Simulation summary

[r2SCAN meta-GGA] (102) chalcopyrite AgAlS2 surface (No. 122), outermost layer S, subsurface Ag2Al2S2: surface energy γ = 0.62 J m-2
[r2SCAN meta-GGA] (0001) MgPdF6 surface (No. 148), outermost layer a half-occupied layer of Mg, subsurface 3 F: surface energy γ = 0.68 J m-2
[r2SCAN+rVV10] (001) C4H6HgN8 surface (No. 88), outermost layer a half-occupied layer of Hg, subsurface N, 2 N (out of N2H), CN, H (out of N2H), H, H, C, a half-occupied layer of Hg and N: surface energy γ = 0.32 J m-2
[r2SCAN meta-GGA] Co2TiGe (Fm-3m), (100) surface, ending in half a plane of Co over TiGe: surface energy γ = 2.68 J m-2
[r2SCAN meta-GGA] KBaPO4 (Pnma), (101) surface, ending in 2 O over K: surface energy γ = 0.59 J m-2
[r2SCAN meta-GGA] (001) Ruddlesden–Popper Sr3Ru2O7 surface (No. 68), outermost layer 2 O, subsurface Sr3Ru2O3: surface energy γ = 1.18 J m-2
[r2SCAN meta-GGA] (110) rock-salt YS surface (No. 225), outermost layer YS, subsurface YS: surface energy γ = 1.15 J m-2
[r2SCAN meta-GGA] Zn2InTaN4 (Pmn21), (110) surface, ending in In over N: surface energy γ = 1.24 J m-2
[r2SCAN meta-GGA] (010) Y4GeO8 surface (No. 62), outermost layer a half-occupied layer of O, subsurface a half-occupied layer of Y, a half-occupied layer of Y, a half-occupied layer of O and O: surface energy γ = 1.29 J m-2
[r2SCAN meta-GGA] (0001) WRh3 surface (No. 194), outermost layer WRh3, subsurface WRh3: surface energy γ = 2.60 J m-2
[r2SCAN meta-GGA] SrMg2V2O8 (I41cd), (110) surface, ending in half a plane of O over O (out of MgV2O4), MgV2O3 (out of MgV2O4), half a plane of O and O: surface energy γ = 1.28 J m-2
[r2SCAN meta-GGA] (101) CuScZrS4 surface (No. 74), outermost layer a half-occupied layer of Zr, subsurface Cu: surface energy γ = 0.94 J m-2
[r2SCAN meta-GGA] (11-20) Sr3EuRhO6 surface (No. 167), outermost layer 2 Sr, subsurface 2 O: surface energy γ = 0.96 J m-2
[r2SCAN+U+rVV10] (110) NiRe2O8 surface (No. 12), outermost layer a half-occupied layer of O, subsurface a half-occupied layer of O and Re: surface energy γ = 0.52 J m-2
[r2SCAN meta-GGA] (100) TaRuAs surface (No. 216), outermost layer a half-occupied layer of Ru, subsurface TaAs: surface energy γ = 2.49 J m-2
[r2SCAN+rVV10] (100) NaPrTe2 surface (No. 227), outermost layer NaPrTe2, subsurface NaPrTe2: surface energy γ = 0.44 J m-2
[r2SCAN meta-GGA] (100) BaSnO2 surface (No. 14), outermost layer O, subsurface Sn and O: surface energy γ = 0.46 J m-2
[r2SCAN meta-GGA] Ti4CO (I41md), (100) surface, ending in Ti over Ti2CO: surface energy γ = 2.55 J m-2
[r2SCAN meta-GGA] SrVO2(PO4) (No. 14), (010) surface, outermost layer O, subsurface Sr, O and O: surface energy γ = 0.59 J m-2
[r2SCAN meta-GGA] Ni3Sn2 (Pnma), (001) surface, ending in Sn over 3 Ni: surface energy γ = 1.32 J m-2
[r2SCAN meta-GGA] Nb3VS6 (P6322), (0001) surface, ending in half a plane of V over 3 S: surface energy γ = 0.96 J m-2
[r2SCAN+rVV10] (100) KLi2(OH)3 surface (No. 11), outermost layer H, subsurface O: surface energy γ = 0.45 J m-2
[r2SCAN+U] (100) NdTiO3 surface (No. 62), outermost layer 2 O, subsurface Nd: surface energy γ = 1.33 J m-2
[r2SCAN meta-GGA] (111) IrGa3 surface (No. 136), outermost layer Ga, subsurface a half-occupied layer of Ga and 2 Ga: surface energy γ = 0.85 J m-2
[r2SCAN meta-GGA] (0001) Pt2Ga3 surface (No. 164), outermost layer Ga, subsurface Pt: surface energy γ = 1.19 J m-2
[r2SCAN+rVV10] Na(H3PO4)(HSO4) (P21), (10-1) surface, ending in NaHO over O: surface energy γ = 0.34 J m-2
[r2SCAN meta-GGA] (001) AlTi2O5 surface (No. 63), outermost layer Ti, subsurface O: surface energy γ = 1.34 J m-2
[r2SCAN meta-GGA] (010) Ba4Ga2O7 surface (No. 14), outermost layer Ba, subsurface Ba2O: surface energy γ = 0.74 J m-2
[r2SCAN meta-GGA] orthorhombic LaScO3 (Pnma), (001) surface, ending in 2 O over O: surface energy γ = 1.31 J m-2
[r2SCAN meta-GGA] (001) Ca2Al2SiO7 surface (No. 4), outermost layer O, subsurface CaSiO: surface energy γ = 1.66 J m-2
[r2SCAN meta-GGA] (001) SrNi2As2 surface (No. 139), outermost layer a half-occupied layer of Sr, subsurface As: surface energy γ = 0.86 J m-2
[r2SCAN meta-GGA] (130) BiTi8O7 surface (No. 65), outermost layer a half-occupied layer of Bi, subsurface O: surface energy γ = 1.42 J m-2